Simulation summary

According to rVV10, TeSe2 in C2, No. 5 has a formation enthalpy of 0.0 eV per atom. At the HSE06+D3(BJ) level, HfW2S6 in P-31m, No. 162 shows a formation enthalpy of -1.0 eV per atom. According to PET-OMat-S (machine-learned potential), NbNiSi2 in P4/nmm has a formation enthalpy of -0.6 eV per atom. According to r²SCAN, K2H6PbO6 in R-3 has a formation enthalpy of -1.3 eV per atom. At the r²SCAN level, ordered SnS0.2Se0.4Te0.4 in R3m, No. 160 shows a formation enthalpy of -0.3 eV per atom. At the PET-OMat-S (machine-learned potential) level, Y3Sc2AlN6 in P3m1, No. 156 shows a formation enthalpy of -1.6 eV per atom. At the r2SCAN+rVV10+SOC level, ordered SbSeI0.75Cl0.25 in Cm, No. 8 (remark: doubtful: it includes the strain energy of another functional's geometry) shows a formation enthalpy of -0.5 eV per atom. At the GGA-PBEsol level, LuNiSiN in P4/nmm, No. 129 shows a formation enthalpy of -1.2 eV per atom. According to r²SCAN, Mg5Pt3 in Cmmm has a formation enthalpy of -0.7 eV per atom. At the r²SCAN level, Y2SiS in I41/amd, No. 141 shows a formation enthalpy of -1.6 eV per atom. At the GGA-PBEsol level, TiV2CN2 in P-3m1, No. 164 shows a formation enthalpy of -1.2 eV per atom. At the MS2 level, BaMgSF2 in P4mm, No. 99 shows a formation enthalpy of -2.9 eV per atom.